With r²SCAN, we obtain for Be<sub>2</sub>CaP<sub>2</sub> (space group P-3m1, no. 164) a crystallographic density D<sub>x</sub> of 2.49 g/cc and an energy of cohesion of 4.15 eV per atom.
Calculations on Mo<sub>3</sub>TiN<sub>3</sub> (space group Pm-3m, no. 221) with r²SCAN yield a crystallographic density D<sub>x</sub> of 8.32 g/cc, an energy of cohesion of 5.93 eV per atom and an electronic density of states at the Fermi level N(E<sub>F</sub>) of 0.63 per eV per atom.
With r2SCAN+rVV10, we obtain for TaTe<sub>2</sub>Cl<sub>6</sub> (space group C2/m, no. 12) a crystallographic density D<sub>x</sub> of 3.97 g/cc, an energy relative to competing phases of 9 meV atom⁻¹ and an energy of cohesion of 3.57 eV per atom.
With r2SCAN+U, we obtain for ordered W<sub>0.5</sub>Mo<sub>0.5</sub>O<sub>3</sub> (space group Pc, no. 7) a crystallographic density D<sub>x</sub> of 5.92 g/cc and an energy relative to competing phases of 4 meV atom⁻¹.
Calculations on Bi<sub>2</sub>KOF<sub>5</sub> (space group Cccm, no. 66) with GGA-PBE yield a crystallographic density D<sub>x</sub> of 6.29 g/cc, an energy relative to competing phases of 28 meV atom⁻¹ and an energy of cohesion of 3.95 eV per atom.
With GGA-PBE, we obtain for Fe<sub>3</sub>B<sub>2</sub> (space group Pnma, no. 62) a crystallographic density D<sub>x</sub> of 7.10 g/cc, an energy relative to competing phases of 106 meV atom⁻¹, an energy of cohesion of 5.68 eV per atom and an electronic density of states at the Fermi level N(E<sub>F</sub>) of 0.62 per eV per atom.
Calculations on W<sub>3</sub>CsO<sub>9</sub> (space group P6/mmm, no. 191) with r²SCAN yield a crystallographic density D<sub>x</sub> of 7.58 g/cc, an energy relative to competing phases of -13 meV atom⁻¹, an energy of cohesion of 6.25 eV per atom and an electronic density of states at the Fermi level N(E<sub>F</sub>) of 0.11 per eV per atom.
With r2SCAN+rVV10, we obtain for cesium tetrabromopalladate (space group P4/mmm, no. 123) a crystallographic density D<sub>x</sub> of 4.03 g/cc, an energy relative to competing phases of 21 meV atom⁻¹ and an energy of cohesion of 3.07 eV per atom.